Simulation summary

formula, symmetry, case, theory, result
AgRu3Ti8, "P4/mmm, #123", -, PET-OMat-S (machine-learned potential), average volume per atom 15.9 A^3/atom
RhCr, "Pmma, #51", -, DFT-PBEsol, DOS near EF (about ±0.2 eV) 1.008 states/eV per atom; mean magnitude of the group velocity on the Fermi surface 3.484 10⁵ m/s
BiGaSe2Te, "P3m1, #156", +0.8% biaxial strain in the (0001) plane, DFT (LDA), average volume per atom 25.5 A^3/atom
Mg4CsSbAs2, "P4/mmm, #123", +2% biaxial strain in the (100) plane, DFT-r2SCAN, direction-averaged hole mass mh (harmonic mean) 0.422 m_0; energy relative to the unstrained structure 4.383 meV per atom; mean in-plane stress (negative in compression) 1.202 GPa
Ag2SiTe3, "Imm2, #44", "+1.5% uniaxial strain along [100], other dimensions held", HSEsol, calculated E_gap 0.00 eV
NaK2P, "P6_3/mmc, #194", -, BLYP+D3(BJ), ΔEf -0.59 eV per atom
GaMn2Ta, "P4/mmm, #123", +3.6% biaxial strain in the (001) plane, vdW-DF-cx, DOS near EF (about ±0.2 eV) 0.715 states/eV per atom; mean magnitude of the group velocity on the Fermi surface 2.145 10⁵ m/s; spin polarisation near the Fermi level -81.71 %; maximum atom-resolved spin moment 1.162 μ_B
Al2Ga2InP5, "C222, #21", -, DFT-HSE06, ΔEf -0.55 eV per atom